Calculated properties

formula, space group, case, theory, remark, conduction-band effective mass [m_e], experimental value
K2PdSe2, Cmc21, -, r2SCAN, -, 0.66, -
Ba2SnTe3, P-3m1, -, r2SCAN, -, 0.29, -
Pb2CaB6O12, R-3, "(0001) biaxial strain, ε = -2.25%", GLLB-SC, -, 1.99, -
C2P2O6S2, C2/c, at 6 GPa, HSE12s, -, 1.10, -
SiSSe, P21/c, -1% uniaxial strain parallel to [001], rev-vdW-DF2, doubtful, 0.73, -
Al2NbVO8, Pmma, -, PBEsol, doubtful, 3.71, -
K4Pt2Te3Se, Cm, +1.6% biaxial strain in the (100) plane, PBEsol, doubtful, 0.39, -
CaBi2S4, I422, -, r2SCAN, -, 0.36, -
C10H10F6ClN2P, C2/m, sheared by +3% between the [100] and [010] axes, r²SCAN+rVV10, doubtful, 3.29, -
tin monoxide, Pca21, +1.5% uniaxial strain parallel to [100], r²SCAN+rVV10, -, 0.50, -
C10H7N3, P-1, "(010) biaxial strain, ε = +2.4%", rVV10, doubtful, 7.82, -
SnBi2HfO6, R3, -, mBJ, -, 0.73, -
CsRbSn2O3, R-3m, sheared by +3.6% between the [1-100] and [0001] axes, PBEsol, doubtful: the result may have an error that comes from the set-up or the analysis, 0.28, -
NiN4H6O4, C2/m, at 2 GPa, GAM, doubtful, 1.83, -
C6H4F4Cl2N2, P-1, -, LDA, doubtful, 5.46, -
WMoO6, R3m, "(0001) biaxial strain, ε = -1.5%", PBEsol, -, 0.75, -
Sr2CoAl2O6, C2/m, -, PBEsol, doubtful, 7.15, -
Ag3SO4F, P-43m, "biaxially strained by -3.6% in the (001) plane, cell otherwise fixed", LDA, -, 0.40, -
SrAg2C2O6, P-3, -, r2SCAN, -, 0.65, -
chalcopyrite copper gallium sulfide, -, -1% uniaxial strain parallel to [110], r2SCAN, -, 0.17, unstrained CuGaS2 (I-42d): electron mass 0.13 m_e (phase-shift-difference)
SrZrTeO6, P312, -, r2SCAN, -, 0.58, -
arsenic trisulfide, Pnma, -, rev-vdW-DF2, -, 0.36, -
beta-CuCNS, P63mc, -, mBEEF, doubtful, 0.88, -
C8H8N18O8, P-1, -, LDA, -, 8.38, -